DFT results

| compound | space group | case | functional | superconducting T$_c$ at 0.05 holes/atom [K] | superconducting T$_c$ from an anisotropic calculation at a hole concentration of 0.05 per atom [K] | e-ph coupling parameter with 0.05 electrons removed per atom | logarithmic average phonon frequency ω$_{log}$ at 0.05 holes per atom [meV] |
|---|---|---|---|---|---|---|---|
| MgBCH | Pmn2$_1$ | carriers: holes, per-atom: 0.05 | GGA-PBEsol | 23.6 | 33.6 | 0.70 | 62.7 |